Computed values

When LaKI4 [P4/mmm] is calculated with PET-MAD-S 1.6 (machine-learned potential) (remark: without LO-TO splitting), the highest Γ-point phonon frequency is 131 cm^-1. We ran PET-OMAD-S (machine-learned potential) on TaMoAsBi [Imm2] (remark: doubtful: it relaxed to a cell whose proportions differ from the given one's by over 8%; without LO-TO splitting) and found that its highest Γ-point phonon frequency is 262 cm^-1. When InMnTa2 [P4/mmm] is calculated with PBEsol (remark: without LO-TO splitting), the highest Γ-point phonon frequency is 234 cm^-1. When Ag2NiSn [P3m1] is calculated with PET-OMat-S (machine-learned potential) (remark: without LO-TO splitting), the highest Γ-point phonon frequency is 222 cm^-1. When Pd4Ni3La2 [Fmmm] is calculated with MACE-MPA-0 (machine-learned potential) (remark: without LO-TO splitting), the highest Γ-point phonon frequency is 203 cm^-1. When PbNb2 [I4/mmm] is calculated with PBEsol (remark: without LO-TO splitting), the highest Γ-point phonon frequency is 205 cm^-1. When C4H10Se [P21] (P = 3 GPa) is calculated with r²SCAN+D3(BJ) (remark: without LO-TO splitting), the highest Γ-point phonon frequency is 3171 cm^-1. We ran SevenNet-l3i5 (machine-learned potential) on CrBaLi2O4 [I-42m] (remark: without LO-TO splitting) and found that its highest Γ-point phonon frequency is 623 cm^-1. We ran r2SCAN on FeMn4Hf5 [P4/mmm] (remark: doubtful; without LO-TO splitting) and found that its highest Γ-point phonon frequency is 177 cm^-1. When ordered Ba0.5Ca0.5LiBi2 [Imma] is calculated with PET-OMAD-S (machine-learned potential) (remark: without LO-TO splitting), the highest Γ-point phonon frequency is 323 cm^-1. We ran PET-OMat-S (machine-learned potential) on Pt3Te2 [R32] (remark: without LO-TO splitting) and found that its highest Γ-point phonon frequency is 169 cm^-1. We ran MACE-MPA-0 (machine-learned potential) on Cu2Ir2Ru3 [R-3m] (remark: without LO-TO splitting) and found that its highest Γ-point phonon frequency is 213 cm^-1. When Li2SiO3 [Cmc21] (+3.6% uniaxial strain along [010], other dimensions held) is calculated with PBEsol (remark: without LO-TO splitting), the highest Γ-point phonon frequency is 995 cm^-1. When ordered In0.6Al0.4As0.8Sb0.2 [R3m] is calculated with SevenNet-l3i5 (machine-learned potential) (remark: without LO-TO splitting), the highest Γ-point phonon frequency is 346 cm^-1. When RhNiTi4 [P4/mmm] is calculated with SevenNet-0 (machine-learned potential) (remark: without LO-TO splitting), the highest Γ-point phonon frequency is 254 cm^-1. When Fe2Sb3 [R-3c] is calculated with SevenNet-0 (machine-learned potential) (remark: doubtful: it relaxed to a cell whose proportions differ from the given one's by over 8%; without LO-TO splitting), the highest Γ-point phonon frequency is 220 cm^-1. When ZnAu4Hf [F-43m] is calculated with PBEsol (remark: without LO-TO splitting), the highest Γ-point phonon frequency is 265 cm^-1. We ran MACE-MPA-0 (machine-learned potential) on Pt3FeB4 [Pmm2] (remark: without LO-TO splitting) and found that its highest Γ-point phonon frequency is 616 cm^-1. We ran MACE-MPA-0 (machine-learned potential) on ZnRu3 [Imm2] (remark: without LO-TO splitting) and found that its highest Γ-point phonon frequency is 197 cm^-1. When GaLiLa [P63/mmc] is calculated with r2SCAN (remark: without LO-TO splitting), the highest Γ-point phonon frequency is 353 cm^-1. We ran MACE-MPA-0 (machine-learned potential) on CoFe3V2 [P63/mmc] (remark: without LO-TO splitting) and found that its highest Γ-point phonon frequency is 337 cm^-1. When NpS [Fm-3m] (+2.4% biaxial strain in the (001) plane) is calculated with PBEsol (remark: without LO-TO splitting), the highest Γ-point phonon frequency is 313 cm^-1. We ran PET-MAD-S 1.6 (machine-learned potential) on VRbN2 [Fd-3m] (remark: without LO-TO splitting) and found that its highest Γ-point phonon frequency is 1042 cm^-1. When Sn4S7Te [P3m1] is calculated with rVV10 (remark: without LO-TO splitting), the highest Γ-point phonon frequency is 317 cm^-1.